Computed values

We ran PBE+D3(BJ) on trigonal TaSnSe4 (space group P-3m1, trigonal) (+3% equibiaxial strain in (0001)) and found that its (0001) out-of-plane strain is -1.918 %.